Calculated properties

formula, space group, case, theory, remark, result
α-quartz SiO2, P3221, "C on O's site next to N on O's site, charge 0, spin 1/2, about C1 symmetry, nucleus: Si with 4 O at 1.61 Å, 4.4 Å from the atom with the most spin", DD-PBE0 on HSE06 geometries, -, net spin on the atom (in its Voronoi cell) 0.002 electrons
4H-SiC, P6_3mc, "defect pair of an interstitial nitrogen atom and an interstitial hydrogen atom, 4H polytype, charge +1, spin 1/2, about Cs symmetry, nucleus: C with 4 Si at 1.85 to 1.91 Å, 3.73 Å from the atom with the most spin, mean of 2 alike", r2SCAN on HSE06 geometries, -, net spin on the atom (in its Voronoi cell) 0.047 electrons
monoclinic ZrO2, P21/c, "interstitial Zr, charge +1, spin 1/2, about C1 symmetry, nucleus: Zr with 7 O at 2.13 to 2.29 Å and 1 Zr at 2.76 Å, 2.76 Å from the atom with the most spin", HSE, -, net spin on the atom (in its Voronoi cell) 0.295 electrons; net s spin on the atom (in its PAW sphere) 0.025 electrons; net p spin on the atom (in its PAW sphere) 0.005 electrons; net d spin on the atom (in its PAW sphere) 0.193 electrons; net f spin on the atom (in its PAW sphere) 0.001 electrons
diamond cubic Si, Fd-3m, "interstitial As, charge 0, spin 1/2, about Cs symmetry, nucleus: Si with 1 As at 2.27 Å and 3 Si at 2.31 to 2.36 Å, 2.27 Å from the atom with the most spin", PBEsol on HSE06 geometries, -, net spin on the atom (in its Voronoi cell) 0.016 electrons
AlN, -, "defect pair of an aluminum-site vacancy and nitrogen-site oxygen, charge 0, spin 1, about Cs symmetry, nucleus: Al with 4 N at 1.87 to 1.89 Å, 1.87 Å from the atom with the most spin, mean of 2 alike, the lower in isotropic coupling's size of 2 such", PBEsol on HSE06 geometries, -, net spin on the atom (in its Voronoi cell) 0.001 electrons
β-Si3N4, P63/m, "Zn on Si's site, charge 0, spin 1, about Cs symmetry, nucleus: Si with 4 N at 1.66 to 1.76 Å, 3.52 Å from the atom with the most spin, mean of 2 alike", HSE, -, net spin on the atom (in its Voronoi cell) 0.001 electrons; net s spin on the atom (in its PAW sphere) -0.001 electrons; net p spin on the atom (in its PAW sphere) -0.001 electrons; net d spin on the atom (in its PAW sphere) 0.002 electrons
GaP, -, "defect pair of a phosphorus-site vacancy and a gallium-site vacancy, charge +2, spin 1, about Cs symmetry, nucleus: P with 4 Ga at 2.36 to 2.37 Å, 3.89 Å from the atom with the most spin, mean of 2 alike", DD-PBE0 on HSE06 geometries, -, net spin on the atom (in its Voronoi cell) 0.040 electrons
monoclinic HfO2, -, "oxygen-site nitrogen, charge 0, spin 1/2, on the O site with 3 Hf at a mean 2.08 Å, about C1 symmetry, nucleus: Hf with 6 O at 2.05 to 2.27 Å and 1 N at 2.11 Å, 2.11 Å from the atom with the most spin", DD-PBE0 on HSE06 geometries, this charge is never the stable one, net spin on the atom (in its Voronoi cell) 0.006 electrons
α-Al2O3, R-3c, "aluminum-site arsenic, charge +1, spin 1/2, about C3 symmetry, nucleus: Al with 6 O at 1.85 to 1.97 Å, 3.54 Å from the atom with the most spin, mean of 3 alike", r2SCAN on HSE06 geometries, this charge is never the stable one, net spin on the atom (in its Voronoi cell) 0.002 electrons
Si2N2O, Cmc21, "Sb on Si's site, charge 0, spin 1/2, about C1 symmetry, nucleus: Si with 1 O at 1.64 Å and 3 N at 1.71 to 1.73 Å, 3.09 Å from the atom with the most spin", DD-PBE0 on HSE06 geometries, -, net spin on the atom (in its Voronoi cell) 0.000 electrons
zinc-blende SiGe, F-43m, "interstitial B, an ordered alloy, charge 0, spin 1/2, about Cs symmetry, nucleus: Si with 1 B at 1.96 Å and 3 Ge at 2.38 to 2.47 Å, 2.92 Å from the atom with the most spin", PBEsol on HSE06 geometries, this charge is never the stable one, net spin on the atom (in its Voronoi cell) 0.019 electrons
ordered Hf0.5Zr0.5O2, Pc, "hafnium-site copper, polar orthorhombic phase, Hf and Zr in alternate (001) planes, charge +1, spin 2, about C1 symmetry, nucleus: Zr with 7 O at 2.04 to 2.30 Å, 3.62 Å from the atom with the most spin", HSE, "this charge is never the stable one; a lower, rearranged state exists", net spin on the atom (in its Voronoi cell) 0.004 electrons; net s spin on the atom (in its PAW sphere) 0.002 electrons; net p spin on the atom (in its PAW sphere) 0.001 electrons; net d spin on the atom (in its PAW sphere) 0.001 electrons
rutile SnO2, P42/mnm, "N on O's site, charge +1, spin 1, about Cs symmetry, nucleus: Sn with 5 O at 1.99 to 2.06 Å and 1 N at 2.43 Å, 2.43 Å from the atom with the most spin", r2SCAN on HSE06 geometries, this charge is never the stable one, net spin on the atom (in its Voronoi cell) 0.003 electrons
bixbyite In2O3, Ia-3, "defect pair of an interstitial fluorine atom and an interstitial fluorine atom, charge -1, spin 1/2, about C1 symmetry, nucleus: F with 2 In at 2.12 to 2.16 Å and 1 O at 2.31 Å, part of the defect, 2.31 Å from the atom with the most spin", r2SCAN on HSE06 geometries, -, net spin on the atom (in its Voronoi cell) 0.066 electrons
cubic diamond (C), -, "substitutional magnesium atom, charge +1, spin 3/2, about Td symmetry, nucleus: C with 4 C at 1.54 to 1.55 Å, 2.54 Å from the atom with the most spin, mean of 12 alike", r2SCAN on HSE06 geometries, -, net spin on the atom (in its Voronoi cell) 0.012 electrons